## InAl7P4As4 (Pm)
HSE06 results
calculated widest gap near the Fermi level: 2.317 eV
calculated gap between filled and empty levels: 2.317 eV

## Ti2Se (C2/m), (100)-oriented surface, 6.9 Å film
r2SCAN results
work function: 4.0 eV

## Au3Cu7 (P-1), neutral vacant Cu site (Va_Cu) (site 4 of 4), 30-atom cell, Cu-rich
PET-OMAD-S (machine-learned potential) results
defect formation energy: 0.9 eV

## SrTiSn2O6 (P4mm)
AM05 results
calculated band gap: 1.2 eV

## TaNbN (P-3m1), (11-20)-oriented surface, 9.3 Å film
mBEEF results
remark: doubtful: it includes the strain energy of another functional's geometry
surface energy: 2.5 J/m2

## NiAg2Cu4 (R3m), (11-20)-oriented surface, 4.0 Å film
r2SCAN+rVV10 results
remark: doubtful
density of states within about 0.2 eV of the Fermi level: 0.365 states/eV per atom
spin polarisation near the Fermi level: -31.03 %

## Sr3Nb4O12 (Im-3), Hf dopant on a Nb site (Hf_Nb), 1 in 8
PET-MAD-S 1.6 (machine-learned potential) results
remark: doubtful
substitution energy: -2.3 eV

## W2Mo3AlN6 (P3m1)
LDA results
density of states within about 0.4 eV of the Fermi level: 0.578 states/eV per atom

## Mn2Rh6B (Fm-3m), (111)-oriented surface, 17.9 Å film
r2SCAN+rVV10 results
density of states within about 0.2 eV of the Fermi level: 0.858 states/eV per atom
spin polarisation near the Fermi level: 23.75 %
largest spin moment on one atom: 4.387 μB

## Ag2HgGeS3Te (Cm), (010) surface, 8.0 Å film
PBEsol results
electron affinity: 4.4 eV

## Cs2TaBr2I4 (C2/m)
PBEsol results
density of states within about 0.4 eV of the Fermi level: 0.713 states/eV per atom

## NiTeO2 (P1)
PBEsol results
largest spin moment on one atom: 1.095 μB

## CdS (Cm)
HSE06 results
calculated widest gap near the Fermi level: 2.132 eV
calculated gap between filled and empty levels: 2.132 eV
lab value: CdS (wurtzite, P63mc): band gap 2.5 eV

## NiSn2 (Fm-3m), neutral Sn interstitial, 24-atom cell
r2SCAN+SOC results
remark: doubtful
density of states within about 0.4 eV of the Fermi level: 0.460 states/eV per atom

## BaSrZn2SiSn (P3m1), neutral Zn-on-Sn antisite defect (Zn_Sn), 24-atom cell, from the pure elements
HSE06 results
remark: doubtful: it includes the strain energy of another functional's geometry
defect formation energy: 1.4 eV

## WPt2Si3 (Pmc21)
MS0 results
density of states within about 0.4 eV of the Fermi level: 0.189 states/eV per atom

## InGa3N2Sb2 (R3m), (11-20)-oriented surface, 3.8 Å film
r2SCAN results
mean distance to the nearest neighbour: 2.167 Å
distance between the film's outermost nuclei: 3.283 Å
shortest distance between two atoms: 1.859 Å

## AuCuSi (F-43m), (110) surface, 4.0 Å film
r2SCAN results
work function: 4.7 eV

## ScNbCo2 (P4/mmm), (110)-oriented surface, 6.4 Å film
LDA results
remark: doubtful: it includes the strain energy of another functional's geometry
surface energy: 2.1 J/m2

## MoCl4 (C2/m)
rVV10 results
shear modulus (Hill average): 11.01 GPa
Young's modulus (Hill average): 28.65 GPa
Poisson's ratio (Hill average): 0.301

## TiAu4 (I4/m)
SevenNet-l3i5 (machine-learned potential) results
shear modulus (Hill average): 17.85 GPa
Young's modulus (Hill average): 51.37 GPa
elastic constant C11: 166.9 GPa
elastic constant C12: 119.8 GPa
elastic constant C13: 131.8 GPa
elastic constant C33: 154.0 GPa

## NbS2 (Cmcm)
EV93 results
density of states within about 0.4 eV of the Fermi level: 0.705 states/eV per atom

## Sn3Si3CGe5 (Cm), neutral vacant Sn site (Va_Sn) (next to 1 C), 36-atom cell
r2SCAN-L results
density of states within about 0.4 eV of the Fermi level: 0.193 states/eV per atom

## FePd2Ni5 (Pbam), neutral Ni-on-Fe antisite defect (Ni_Fe), 32-atom cell, from the pure elements
r2SCAN results
defect formation energy: 0.6 eV

## Pt4GaSn (P4/mmm), Zn dopant on a Ga site (Zn_Ga), 1 in 4
r2SCAN results
lattice constant a: 3.968 Å
lattice constant c: 6.827 Å
mean distance from the doped site to its 8 nearest neighbours: 2.547 Å
change in volume per atom: -0.249 %

## Ti2NbRuAl4 (Pmmm), neutral Ti-on-Al antisite defect (Ti_Al) (next to 4 Al, 4 Nb and 4 Ti), 32-atom cell
HSE06 results
density of states within about 0.4 eV of the Fermi level: 0.511 states/eV per atom

## BaRh2Zn2 (I4/mmm)
r2SCAN results
volume: 20 Å³/atom

## TaVP2O10 (P4mm)
MACE-MPA-0 (machine-learned potential) results
elastic Debye temperature: 487.6 K

## MoNi2Al (P4/mmm)
MACE-MPA-0 (machine-learned potential) results
volume: 13 Å³/atom

## La2Sc2Bi2P (I4/mmm), Sb dopant on a Bi site (Sb_Bi), 1 in 10
PBEsol results
substitution energy: -0.4 eV

## rock salt SnSe (Fm-3m), Tl dopant on a Sn site (Tl_Sn), 1 in 16
N12 results
calculated gap between filled and empty levels: 0.000 eV

## Sr2ZnGa2 (C2/m), (010) surface, 7.1 Å film
r2SCAN results
work function: 3.3 eV